First-principles data

Calculations on the elementary step SiF2* + * → SiF* + F* on Mo(321) with harmonic transition-state theory on r2SCAN+rVV10//rev-vdW-DF2 (remark: the same calculation in rev-vdW-DF2 missed its lab check on barriers) yield a log10 of the rate constant of the forward reaction in s⁻¹ at 200 °C of 10.8, a log10 of the rate constant of the forward reaction in s⁻¹ at 300 °C of 11.2, a log10 of the rate constant of the forward reaction in s⁻¹ at 400 °C of 11.5, a log10 of the reverse reaction rate per site in s⁻¹ at unit coverages and 300 °C of 2.7 and a log₁₀ of the surface reaction probability per collision from the gas phase at 300 °C of 0.0.

Calculations on the reaction SiH2F2* → SiHF2* + H* on Co/Si-terminated CoSi(100) with harmonic transition-state theory on r2SCAN+rVV10//rev-vdW-DF2 (remark: the same calculation in rev-vdW-DF2 missed its lab check on barriers; it probably has a faster way to split; the slab's lower magnetic state isn't used) yield a log10 of the rate constant of the forward reaction in s⁻¹ at 200 °C of 11.1, a log10 of the rate constant of the forward reaction in s⁻¹ at 300 °C of 11.5, a log10 of the rate constant of the forward reaction in s⁻¹ at 400 °C of 11.7, a log10 of the reverse reaction rate per site in s⁻¹ at unit coverages and 300 °C of 8.8 and a log₁₀ of the surface reaction probability per collision from the gas phase at 300 °C of 0.0.

Calculations on the step SiH4* + Cl* → SiH3* + HCl* on the Si-terminated (112) facet of the tetragonal phase of MoSi2 with harmonic transition-state theory on rev-vdW-DF2 (remark: this method missed its lab check on barriers) yield a log10 of the forward rate constant in s⁻¹ at 200 °C, per site at unit coverages of -3.2, a log10 of the forward rate constant in s⁻¹ at 300 °C, per site at unit coverages of -0.7, a log10 of the forward rate constant in s⁻¹ at 400 °C, per site at unit coverages of 1.1 and a log10 of the reverse reaction rate per site in s⁻¹ at unit coverages and 300 °C of 5.2.

With harmonic transition-state theory on RPBE//rev-vdW-DF2, we obtain for the reaction Ti(N(CH3)2)Cl* → Ti(N(CH3)2)* + Cl* on Si-terminated C49-TiSi2(021) (axes a < c < b) a log10 of the rate constant of the forward reaction in s⁻¹ at 200 °C of 10.0, a log10 of the rate constant of the forward reaction in s⁻¹ at 300 °C of 10.6, a log10 of the rate constant of the forward reaction in s⁻¹ at 400 °C of 11.1 and a log10 of the reverse reaction rate per site in s⁻¹ at unit coverages and 300 °C of 9.1.

Calculations on cleavage of chlorine from surface-bound SiHCl2, with SiHCl and Cl both staying adsorbed, on NiSi2(111) terminated by silicon with harmonic transition-state theory on r2SCAN+rVV10//rev-vdW-DF2 (remark: the same calculation in rev-vdW-DF2 missed its lab check on barriers) yield a log10 of the rate constant of the forward reaction in s⁻¹ at 200 °C of 3.5, a log10 of the rate constant of the forward reaction in s⁻¹ at 300 °C of 5.0, a log10 of the rate constant of the forward reaction in s⁻¹ at 400 °C of 6.1 and a log10 of the reverse reaction rate per site in s⁻¹ at unit coverages and 300 °C of 4.8.

Calculations on the reaction RuCp(CO)* → Ru(CO)* + (Cp)* on Ru(10-15) with harmonic transition-state theory on RPBE//rev-vdW-DF2 yield a log10 of the rate constant of the forward reaction in s⁻¹ at 200 °C of 4.5, a log10 of the rate constant of the forward reaction in s⁻¹ at 300 °C of 6.0, a log10 of the rate constant of the forward reaction in s⁻¹ at 400 °C of 7.1 and a log10 of the reverse reaction rate per site in s⁻¹ at unit coverages and 300 °C of 7.1.

Calculations on the elementary step cyclo[CH(SiH2)CHCHCHCH]* → c-C5H5* + SiH2* on the nickel-terminated δ-Ni2Si(100) surface (cell with b < a < c) with harmonic transition-state theory on rev-vdW-DF2 (remark: this method missed its lab check on barriers; no saddle, as the path falls straight to the products) yield a log10 of the rate constant of the forward reaction in s⁻¹ at 200 °C of 6.7, a log10 of the rate constant of the forward reaction in s⁻¹ at 300 °C of 8.0, a log10 of the rate constant of the forward reaction in s⁻¹ at 400 °C of 9.0 and a log10 of the reverse reaction rate per site in s⁻¹ at unit coverages and 300 °C of 8.4.

With harmonic transition-state theory on r2SCAN+rVV10//rev-vdW-DF2, we obtain for the reaction Ir(MeCp)(chd)* → Ir(cyclo[C(CH2)CHCHCHCH])(chd)* + H* on Ir(111) precovered with 1.2 (MeCp) per nm² (1.61 nm² cell, chd: 1,3-cyclohexadiene) (remark: the same calculation in rev-vdW-DF2 missed its lab check on clean surfaces' barriers; may be too fast, as any rise to the separated fragments isn't counted) a log10 of the rate constant of the forward reaction in s⁻¹ at 200 °C of 7.2, a log10 of the rate constant of the forward reaction in s⁻¹ at 300 °C of 8.1 and a log10 of the rate constant of the forward reaction in s⁻¹ at 400 °C of 8.8.